r2SCAN gives chalcopyrite MgSiN$_2$ an electron density of states mass of 0.42 m_e, an effective density of conduction states at 300 K of 6.9e+18 per cm³, a distance to the next conduction band of 0.85 eV, a hole mass of 1.8 m_e, a hole density of states mass of 4.4 m_e and an effective density of valence states at 300 K of 2.3e+20 per cm³.
r2SCAN gives Rb$_2$ZrF$_6$ [Cmcm, no. 63] an electron density of states mass of 20 m_e, an effective density of conduction states at 300 K of 2.3e+21 per cm³, a distance to the next conduction band of 0.00 eV, a hole mass of 21 m_e, a hole density of states mass of 18 m_e and an effective density of valence states at 300 K of 1.9e+21 per cm³.
r²SCAN+rVV10 predicts that KGdZnTe$_3$ [Cmcm, no. 63] has an electron density of states mass of 1.7 m_e, an effective density of conduction states at 300 K of 5.8e+19 per cm³, a distance to the next conduction band of its spin of 0.02 eV, a hole mass of 0.51 m_e, a hole density of states mass of 0.88 m_e and an effective density of valence states at 300 K of 2.1e+19 per cm³.
r2SCAN gives CuZrF$_6$ [I4/mmm, no. 139] an electron density of states mass of 3.1 m_e, an effective density of conduction states at 300 K of 1.3e+20 per cm³, a distance to the next conduction band of its spin of 3.68 eV, a distance to the conduction bottom of the other spin of 3.76 eV, a hole mass of 2.7 m_e and a hole density of states mass of 6.1 m_e.
r2SCAN predicts that Cs$_3$PaU$_2$O$_9$ [P$\bar{3}$m1, no. 164] has an electron density of states mass of 8.1 m_e, an effective density of conduction states at 300 K of 5.8e+20 per cm³, a distance to the next conduction band of its spin of 0.00 eV, a hole density of states mass of 31 m_e, an effective density of valence states at 300 K of 4.4e+21 per cm³ and a distance to the next valence band of its spin of 1.34 eV.
r2SCAN gives monazite-type BiPO$_4$ [P2$_1$/c, no. 14] an electron density of states mass of 1.3 m_e, an effective density of conduction states at 300 K of 3.7e+19 per cm³, a distance to the next conduction band of 0.00 eV, a hole mass of 2.5 m_e, a hole density of states mass of 2.9 m_e and an effective density of valence states at 300 K of 1.3e+20 per cm³.
r2SCAN predicts that NaCu(SO$_4$)F [C2/c, no. 15] has an electron density of states mass of 21 m_e, an effective density of conduction states at 300 K of 2.5e+21 per cm³, a distance to the next conduction band of its spin of 3.47 eV, a hole mass of 16 m_e, a hole density of states mass of 21 m_e and an effective density of valence states at 300 K of 2.4e+21 per cm³.
r²SCAN+U gives Li$_2$Cr$_2$PaO$_7$ [Cm, no. 8] an electron density of states mass of 2.4 m_e, an effective density of conduction states at 300 K of 9.2e+19 per cm³, a distance to the next conduction band of its spin of 1.56 eV, a distance to the conduction bottom of the other spin of 1.81 eV, a hole mass of 1.8 m_e and a hole density of states mass of 2.5 m_e.
r2SCAN predicts that ordered Rb$_{0.5}$Na$_{0.5}$TaO$_3$ [P4/mmm, no. 123] has an electron density of states mass of 1.9 m_e, an effective density of conduction states at 300 K of 6.3e+19 per cm³, a distance to the next conduction band of 0.00 eV, a hole mass of 2.1 m_e, a hole density of states mass of 8.5 m_e and an effective density of valence states at 300 K of 6.2e+20 per cm³.
r2SCAN gives CsRb2YF6 [C2/m] an electron density of states mass of 0.54 m_e, an effective density of conduction states at 300 K of 1e+19 per cm³, a distance to the next conduction band of 2.05 eV, a hole mass of 11 m_e, a hole density of states mass of 13 m_e and an effective density of valence states at 300 K of 1.2e+21 per cm³.
r²SCAN+rVV10 predicts that C$_{15}$H$_{11}$NO$_3$ [P$\bar{1}$, no. 2] has an electron density of states mass of 8.5 m_e, an effective density of conduction states at 300 K of 6.2e+20 per cm³, a distance to the next conduction band of 0.01 eV, a hole mass of 3.2 m_e, a hole density of states mass of 5.3 m_e and an effective density of valence states at 300 K of 3.1e+20 per cm³.
r²SCAN+rVV10 gives FrRbAs$_3$ [Fmmm, no. 69] an electron density of states mass of 0.96 m_e, an effective density of conduction states at 300 K of 2.4e+19 per cm³, a distance to the next conduction band of 0.17 eV, a hole mass of 0.62 m_e, a hole density of states mass of 0.64 m_e and an effective density of valence states at 300 K of 1.3e+19 per cm³.
r2SCAN gives Ca$_2$InAlS$_5$ [Cmc2$_1$, no. 36] an electron density of states mass of 1.6 m_e, an effective density of conduction states at 300 K of 5.2e+19 per cm³, a distance to the next conduction band of 0.19 eV, a hole mass of 1.7 m_e, a hole density of states mass of 3.6 m_e and an effective density of valence states at 300 K of 1.7e+20 per cm³.
r²SCAN+rVV10 gives Cs$_2$Mg$_2$BiSb [P4mm, no. 99] an electron density of states mass of 0.39 m_e, an effective density of conduction states at 300 K of 6e+18 per cm³, a distance to the next conduction band of 0.38 eV, a hole mass of 0.56 m_e, a hole density of states mass of 1.5 m_e and an effective density of valence states at 300 K of 4.7e+19 per cm³.
r2SCAN gives TaVCo2Ge2 [Pm] an electron density of states mass of 0.53 m_e, an effective density of conduction states at 300 K of 9.8e+18 per cm³, a distance to the next conduction band of 0.11 eV, a hole mass of 1.4 m_e, a hole density of states mass of 2.5 m_e and an effective density of valence states at 300 K of 9.8e+19 per cm³.
r²SCAN+rVV10 predicts that Cs$_2$NbCl$_4$F$_2$ [I4/mmm, no. 139] has an electron density of states mass of 11 m_e, an effective density of conduction states at 300 K of 9.5e+20 per cm³, a distance to the next conduction band of its spin of 0.00 eV, a hole mass of 32 m_e, a hole density of states mass of 11 m_e and an effective density of valence states at 300 K of 8.9e+20 per cm³.
r²SCAN+rVV10 predicts that Rb$_2$(OH)I [P2$_1$/m, no. 11] has an electron density of states mass of 0.37 m_e, an effective density of conduction states at 300 K of 5.7e+18 per cm³, a distance to the next conduction band of 1.32 eV, a hole mass of 1.6 m_e, a hole density of states mass of 3.7 m_e and an effective density of valence states at 300 K of 1.8e+20 per cm³.
r²SCAN+U gives SrCaFe$_2$O$_5$ [Pna2$_1$, no. 33] an electron density of states mass of 12 m_e, an effective density of conduction states at 300 K of 1e+21 per cm³, a distance to the next conduction band of its spin of 0.00 eV, a hole mass of 0.73 m_e, a hole density of states mass of 2.0 m_e and an effective density of valence states at 300 K of 6.9e+19 per cm³.
r²SCAN+rVV10 gives C$_{16}$H$_6$AuCuF$_{10}$N$_2$ [P1, no. 1] an electron density of states mass of 1.4 m_e, an effective density of conduction states at 300 K of 4.1e+19 per cm³, a distance to the next conduction band of 0.58 eV, a hole mass of 2.1 m_e, a hole density of states mass of 6.3 m_e and an effective density of valence states at 300 K of 3.9e+20 per cm³.
r2SCAN gives Bi$_6$O$_5$F$_8$ [P1, no. 1] an electron density of states mass of 0.77 m_e, an effective density of conduction states at 300 K of 1.7e+19 per cm³, a distance to the next conduction band of 0.69 eV, a hole mass of 14 m_e, a hole density of states mass of 12 m_e and an effective density of valence states at 300 K of 9.9e+20 per cm³.
r²SCAN+rVV10 predicts that Na$_3$PrAc$_2$Te$_6$ [C2/m, no. 12] has an electron density of states mass of 1.0 m_e, an effective density of conduction states at 300 K of 2.6e+19 per cm³, a distance to the next conduction band of 0.34 eV, a hole mass of 0.92 m_e, a hole density of states mass of 2.2 m_e and an effective density of valence states at 300 K of 8.1e+19 per cm³.
r2SCAN predicts that Bi$_2$CuNbO$_6$ [P2$_1$/c, no. 14] has an electron density of states mass of 0.77 m_e, an effective density of conduction states at 300 K of 1.7e+19 per cm³, a distance to the next conduction band of 0.27 eV, a hole mass of 1.5 m_e, a hole density of states mass of 1.5 m_e and an effective density of valence states at 300 K of 4.4e+19 per cm³.
r²SCAN+rVV10 predicts that Rb2IrCl4F2 [C2/m] has an electron density of states mass of 4.6 m_e, an effective density of conduction states at 300 K of 2.5e+20 per cm³, a distance to the next conduction band of its spin of 1.97 eV, a distance to the conduction bottom of the other spin of 1.78 eV, a hole mass of 5.7 m_e and a hole density of states mass of 3.2 m_e.
r²SCAN+U gives MgMn4O8 [C2/m] an electron density of states mass of 3.8 m_e, an effective density of conduction states at 300 K of 1.8e+20 per cm³, a distance to the next conduction band of its spin of 0.38 eV, a hole mass of 3.3 m_e, a hole density of states mass of 3.5 m_e and an effective density of valence states at 300 K of 1.7e+20 per cm³.
r²SCAN+U gives Mn$_2$TiV$_3$(PO$_4$)$_6$ [P1, no. 1] an electron density of states mass of 22 m_e, an effective density of conduction states at 300 K of 2.6e+21 per cm³, a distance to the next conduction band of its spin of 0.01 eV, a hole density of states mass of 11 m_e, an effective density of valence states at 300 K of 9.1e+20 per cm³ and a distance to the next valence band of its spin of 0.11 eV.
r²SCAN+rVV10 predicts that Ba2CdAsP [Cmc21] has an electron density of states mass of 0.21 m_e, an effective density of conduction states at 300 K of 2.5e+18 per cm³, a distance to the next conduction band of 0.62 eV, a hole mass of 0.51 m_e, a hole density of states mass of 0.56 m_e and an effective density of valence states at 300 K of 1.1e+19 per cm³.
r2SCAN predicts that AgAlCr4S8 [F-43m] has an electron density of states mass of 1.1 m_e, an effective density of conduction states at 300 K of 2.8e+19 per cm³, a distance to the next conduction band of its spin of 0.00 eV, a hole mass of 3.1 m_e, a hole density of states mass of 6.9 m_e and an effective density of valence states at 300 K of 4.6e+20 per cm³.
r2SCAN gives NaSi$_2$N$_3$ [Cmc2$_1$, no. 36] an electron density of states mass of 0.41 m_e, an effective density of conduction states at 300 K of 6.5e+18 per cm³, a distance to the next conduction band of 0.58 eV, a hole mass of 1.8 m_e, a hole density of states mass of 3.4 m_e and an effective density of valence states at 300 K of 1.6e+20 per cm³.
r2SCAN predicts that PrDyS$_3$ [Pnma, no. 62] has an electron density of states mass of 0.39 m_e, an effective density of conduction states at 300 K of 6.2e+18 per cm³, a distance to the next conduction band of 0.61 eV, a hole mass of 0.97 m_e, a hole density of states mass of 1.5 m_e and an effective density of valence states at 300 K of 4.8e+19 per cm³.
r2SCAN gives SnGe$_4$O$_9$ [C2, no. 5] an electron density of states mass of 2.8 m_e, an effective density of conduction states at 300 K of 1.2e+20 per cm³, a distance to the next conduction band of 1.12 eV, a hole mass of 3.8 m_e, a hole density of states mass of 7.0 m_e and an effective density of valence states at 300 K of 4.6e+20 per cm³.
r2SCAN gives Zr$_4$ON$_3$F$_5$ [P2$_1$/c, no. 14] an electron density of states mass of 1.2 m_e, an effective density of conduction states at 300 K of 3.4e+19 per cm³, a distance to the next conduction band of 0.00 eV, a hole mass of 1.4 m_e, a hole density of states mass of 2.5 m_e and an effective density of valence states at 300 K of 9.8e+19 per cm³.
r2SCAN gives Sr$_2$Zn$_2$O$_2$SeS [P3m1, no. 156] an electron density of states mass of 0.28 m_e, an effective density of conduction states at 300 K of 3.8e+18 per cm³, a distance to the next conduction band of 0.59 eV, a hole mass of 0.98 m_e, a hole density of states mass of 2.4 m_e and an effective density of valence states at 300 K of 9.5e+19 per cm³.